First-principles data

Al1 Cs1 F4 [P4/mmm] by HSE06+BSE → lowest direct exciton binding energy 1.406 eV, lowest bright exciton energy 8.457 eV, refractive index at 589 nm including excitonic effects 1.541